{"compound": "aluminium nitride", "space_group": "P42/mnm, tetragonal", "system": "In_Al, 1 of 32 replaced", "method": "DFT-LDA", "remark": "doubtful: it includes the strain energy of another functional's geometry", "substitution energy E_sub [eV]": 3.52}
{"compound": "Al4Co2Ir", "space_group": "R-3m, rhombohedral", "system": "(0001) surface plane, slab thickness = 12.9 Å", "method": "HSE", "DOS within ~0.2 eV of E_F [states/eV per atom]": 0.483}
{"compound": "La2O6PtZn", "space_group": "R-3, rhombohedral", "system": "(11-20) surface plane, slab thickness = 11.4 Å", "method": "r²SCAN", "surface formation energy [J/m2]": 1.33}
{"compound": "CdCsCuS2", "space_group": "Cmme, orthorhombic", "method": "GGA-PBEsol", "formation energy per atom [eV atom⁻¹]": -0.73}
{"compound": "FeIr3", "space_group": "P4/mmm, tetragonal", "method": "SOGGA", "DOS within ~0.4 eV of E_F [states/eV per atom]": 1.084, "largest on-site spin moment [μB]": 2.211}
{"compound": "HfRuCoAl", "space_group": "F-43m", "method": "r²SCAN", "formation energy per atom [eV atom⁻¹]": -0.69}
{"compound": "F6LiRbRu", "space_group": "P312, trigonal", "system": "(11-20) surface plane, slab thickness = 10.6 Å", "method": "r²SCAN", "net magnetic moment μ [μB/atom]": 0.33}
{"compound": "CuPt3", "space_group": "R-3m, rhombohedral", "system": "(10-10) surface plane, slab thickness = 6.3 Å", "method": "HSE", "remark": "doubtful: it includes the strain energy of another functional's geometry", "surface formation energy [J/m2]": 1.90}
{"compound": "ZrNbSn", "space_group": "I4/mmm", "method": "r2SCAN+D3(BJ)-ATM", "cell volume per atom [Å^3/atom]": 21.0}
{"compound": "Hf2VPd9", "space_group": "P4/mmm", "system": "neutral V-on-Pd antisite (site 1 of 4), 24-atom cell, from the pure elements", "method": "r²SCAN", "remark": "doubtful", "E_form [eV]": 1.00}
{"compound": "CrRaS2", "space_group": "P4/nmm, tetragonal", "system": "(001) surface plane, slab thickness = 9.1 Å", "method": "HSE", "net magnetic moment μ [μB/atom]": 1.00}
{"compound": "Sc4Zr5", "space_group": "I4/mmm, tetragonal", "method": "GGA-PBEsol", "cell volume per atom [Å^3/atom]": 22.6}
{"compound": "LiO6RuSc2", "space_group": "P21/c, monoclinic", "system": "Ca_Sc, 1 of 8 replaced", "method": "HSE", "remark": "not the ground state; doubtful", "theoretical largest gap near E_F [eV]": 1.028}
{"compound": "ordered Hf0.25Zr0.75N", "space_group": "P4/mmm, tetragonal", "system": "(110) surface plane, slab thickness = 11.4 Å", "method": "r2SCAN+SOC", "remark": "doubtful", "DOS within ~0.2 eV of E_F [states/eV per atom]": 0.301}
{"compound": "H6Cu3ZnO6Cl2", "space_group": "P-3m1", "system": "neutral O vacancy, 36-atom cell", "method": "B3LYP", "theoretical highest occupied to lowest unoccupied eigenvalue gap [eV]": 2.218, "net spin magnetic moment per cell [μB]": 4, "largest on-site spin moment [μB]": 0.744}
{"compound": "CaCuO2", "space_group": "P4/mmm", "system": "Ru substituting for Cu, 1 in 8", "method": "r²SCAN", "remark": "doubtful", "DOS within ~0.4 eV of E_F [states/eV per atom]": 0.134, "spin polarization ratio near the Fermi energy [%]": -41.98, "net spin magnetic moment per cell [μB]": 3.654}
{"compound": "ordered PbS0.75Se0.25", "space_group": "P21/m, monoclinic", "system": "(100) surface plane, slab thickness = 7.9 Å", "method": "r²SCAN", "CBM depth below vacuum [eV]": 3.20}
{"compound": "AgAu8In2", "space_group": "Immm, orthorhombic", "system": "(001) surface plane, slab thickness = 17.7 Å", "method": "WC", "remark": "doubtful: it includes the strain energy of another functional's geometry", "surface formation energy [J/m2]": 1.27}
{"compound": "Pd2RhV2", "space_group": "I4/mmm, tetragonal", "system": "(110) surface plane, slab thickness = 7.6 Å", "method": "r2SCAN+SOC", "remark": "doubtful: it includes the strain energy of another functional's geometry", "surface formation energy [J/m2]": 2.40}
{"compound": "Ca2CuFeO3S", "system": "(100)-cut slab, around 8 angstroms thick, outermost iron swapped out for cobalt", "method": "HSE", "E_vac − E_F [eV]": 4.35}
{"compound": "N3WY", "space_group": "Ama2, orthorhombic", "system": "(100) surface plane, slab thickness = 3.7 Å", "method": "GGA-PBEsol", "CBM depth below vacuum [eV]": 3.02}
{"compound": "Ba3FeO9Sn2", "space_group": "P-3m1, trigonal", "method": "r2SCAN+rVV10", "DOS within ~0.4 eV of E_F [states/eV per atom]": 0.103, "spin polarization ratio near the Fermi energy [%]": 90.50, "largest on-site spin moment [μB]": 3.461}
{"compound": "Cu3Ni8", "space_group": "C2/m, monoclinic", "system": "N_i×, 33-atom supercell", "method": "HSE", "net spin magnetic moment per cell [μB]": 16.26, "largest on-site spin moment [μB]": 1.092}
{"compound": "InAl2GaP3As", "space_group": "Pm", "method": "HSE", "theoretical energy gap [eV]": 2.16}
{"compound": "h-ditungsten trinitride", "system": "F_N (6-fold site), 16.7% F doping", "method": "DFT-LDA", "DOS within ~0.4 eV of E_F [states/eV per atom]": 0.493}
{"compound": "AgGa3Sr2Zn4", "space_group": "C222, orthorhombic", "system": "Pb_Ga (5-fold site), 1 of 9 replaced", "method": "AM05", "DOS within ~0.4 eV of E_F [states/eV per atom]": 0.411}
{"compound": "Cu3Ni2Pt", "space_group": "R-3m, rhombohedral", "method": "r²SCAN", "formation energy per atom [eV atom⁻¹]": -0.04}
{"compound": "PtSc2Sn", "system": "(110)-cut slab, film thickness ~9 Å, plane indexed on the ordered lattice, Y replacing the outermost Sc atoms", "method": "GGA-PBEsol", "DOS within ~0.2 eV of E_F [states/eV per atom]": 0.360}
{"compound": "Ir4Co", "system": "(0001) film, about 11 Å thick ({111} on the underlying cubic axes)", "method": "GGA-PBEsol", "DOS within ~0.2 eV of E_F [states/eV per atom]": 1.247, "spin polarization ratio near the Fermi energy [%]": -10.77, "largest on-site spin moment [μB]": 1.495}
{"compound": "Al2Ba2CaPt7", "space_group": "R-3m, rhombohedral", "system": "Pt_Al×, 48-atom supercell", "method": "GGA-PBEsol", "remark": "doubtful: it relaxed to a cell whose proportions differ from the given one's by over 8%", "DOS within ~0.4 eV of E_F [states/eV per atom]": 0.421}
{"compound": "Mn3CoSi4", "space_group": "R3", "system": "Ni substituting for Co, 1 in 4", "method": "PET-OMat-S (machine-learned potential)", "substitution energy E_sub [eV]": 0.17}
{"compound": "TmAl3B4O12", "space_group": "R32", "method": "HSE", "remark": "doubtful", "theoretical largest gap near E_F [eV]": 4.618}